First-principles data

PET-OMat-S (machine-learned potential) predicts that ZrTiAg (I4mm) has a minimum optical phonon frequency ω_min at the Γ point (imaginary modes negative) of 114.5 cm^-1.

PBEsol predicts that ordered In0.2Al0.8P0.2Sb0.8 (No. 82) has a minimum optical phonon frequency ω_min at the Γ point (imaginary modes negative) of 65.87 cm^-1.

PET-OMat-S (machine-learned potential) gives Ta2VRu5 (No. 55) a minimum optical phonon frequency ω_min at the Γ point (imaginary modes negative) of 63.31 cm^-1.

PET-OMat-S (machine-learned potential) predicts that Ti4FeNi (No. 123) has a minimum optical phonon frequency ω_min at the Γ point (imaginary modes negative) of 100.1 cm^-1.

MACE-MPA-0+D3(BJ) (machine-learned potential) gives RbLiCd3O4 (No. 8) a minimum optical phonon frequency ω_min at the Γ point (imaginary modes negative) of 58.65 cm^-1.

SevenNet-l3i5 (machine-learned potential) predicts that Ba2Zn2O2SeTe (No. 156) has a minimum optical phonon frequency ω_min at the Γ point (imaginary modes negative) of 37.96 cm^-1.

PET-MAD-S 1.6 (machine-learned potential) gives Nb4B2SnS (No. 187) a minimum optical phonon frequency ω_min at the Γ point (imaginary modes negative) of 91.06 cm^-1.

PBEsol predicts that Pb3S2Se (No. 15) has a minimum optical phonon frequency ω_min at the Γ point (imaginary modes negative) of 38.43 cm^-1.

MACE-MPA-0 (machine-learned potential) gives La5GaSe4 (No. 87) a minimum optical phonon frequency ω_min at the Γ point (imaginary modes negative) of 67.39 cm^-1.

rVV10 gives TaCoTe5 (No. 63) a minimum optical phonon frequency ω_min at the Γ point (imaginary modes negative) of 30.82 cm^-1.

SevenNet-l3i5 (machine-learned potential) gives UPO4Cl (No. 63) a minimum optical phonon frequency ω_min at the Γ point (imaginary modes negative) of 44.61 cm^-1.

PBEsol predicts that SrAu6Ge (R-3m) has a minimum optical phonon frequency ω_min at the Γ point (imaginary modes negative) of 30.13 cm^-1.

MACE-MPA-0 (machine-learned potential) gives GeSb2Se2Te2 (No. 166) a minimum optical phonon frequency ω_min at the Γ point (imaginary modes negative) of 18.21 cm^-1.

MACE-MPA-0 (machine-learned potential) gives BaIrNiCu (R3m) a minimum optical phonon frequency ω_min at the Γ point (imaginary modes negative) of 43.59 cm^-1.

PET-MAD-S 1.6+D3(BJ) (machine-learned potential) gives Cd3HgS2Se2 (R3m) a minimum optical phonon frequency ω_min at the Γ point (imaginary modes negative) of 20.08 cm^-1.

PET-OMAD-S (machine-learned potential) gives Sr6Zn5Al (No. 65) a minimum optical phonon frequency ω_min at the Γ point (imaginary modes negative) of 50.25 cm^-1.

PBEsol gives Al6P5Sb (No. 5) a minimum optical phonon frequency ω_min at the Γ point (imaginary modes negative) of 93.35 cm^-1.

PBEsol gives Mg2RhSi (No. 194) a minimum optical phonon frequency ω_min at the Γ point (imaginary modes negative) of 103.7 cm^-1.

PBEsol predicts that ordered Cd0.8Hg0.2S0.6Te0.4 (No. 8) has a minimum optical phonon frequency ω_min at the Γ point (imaginary modes negative) of 21.65 cm^-1.

PBEsol predicts that Sc2NS (No. 194) has a minimum optical phonon frequency ω_min at the Γ point (imaginary modes negative) of 135.3 cm^-1.

r2SCAN predicts that V5Co8 (No. 166) (remark: doubtful) has a minimum optical phonon frequency ω_min at the Γ point (imaginary modes negative) of 102.4 cm^-1.

PET-MAD-S 1.6 (machine-learned potential) predicts that MgZrPdAg (No. 216) has a minimum optical phonon frequency ω_min at the Γ point (imaginary modes negative) of 81.23 cm^-1.

EAM (force field) gives Co4PtNi3 (R3m) a minimum optical phonon frequency ω_min at the Γ point (imaginary modes negative) of 41.00 cm^-1.

PET-OMat-S+D3(BJ) (machine-learned potential) predicts that ordered In0.2Ga0.8P0.8As0.2 (No. 160) has a minimum optical phonon frequency ω_min at the Γ point (imaginary modes negative) of 42.45 cm^-1.

MACE-MPA-0 (machine-learned potential) gives Sr2SiO4 (Fddd) a minimum optical phonon frequency ω_min at the Γ point (imaginary modes negative) of 71.47 cm^-1.

MACE-MPA-0 (machine-learned potential) predicts that Ta3AsP2 (No. 187) has a minimum optical phonon frequency ω_min at the Γ point (imaginary modes negative) of 85.02 cm^-1.

SevenNet-l3i5 (machine-learned potential) gives CaZnGe (P-62m) a minimum optical phonon frequency ω_min at the Γ point (imaginary modes negative) of 73.54 cm^-1.

PBEsol gives CaAs2 (No. 11) a minimum optical phonon frequency ω_min at the Γ point (imaginary modes negative) of 69.57 cm^-1.

MACE-MPA-0 (machine-learned potential) predicts that Pd5Te (No. 65) has a minimum optical phonon frequency ω_min at the Γ point (imaginary modes negative) of 42.21 cm^-1.

PET-OMat-S (machine-learned potential) predicts that BaPd5Ga2 (No. 71) has a minimum optical phonon frequency ω_min at the Γ point (imaginary modes negative) of 65.80 cm^-1.

PET-MAD-S 1.6 (machine-learned potential) gives ordered Cd0.6Zn0.4Se0.2Te0.8 (No. 160) a minimum optical phonon frequency ω_min at the Γ point (imaginary modes negative) of 23.90 cm^-1.

PET-OMat-S (machine-learned potential) gives KAuCdS2 (No. 13) a minimum optical phonon frequency ω_min at the Γ point (imaginary modes negative) of 42.42 cm^-1.